formula; symmetry; system; method; 3rd-order/2nd-order force ratio in percent for thermal displacements with classical statistics; percent of heat-carrying phonon scattering due to four-phonon processes; tunnelling contribution as a percentage of thermal conductivity
tetragonal Ag1 Al2 Cu1 Te4; I-4, no. 82; for T = 600 K; r2SCAN+rVV10; 30; 32; 7
monoclinic Ga2 Ge1 Mg1 O6; C2/c, no. 15; for T = 300 K; r2SCAN meta-GGA; 15; 8; 18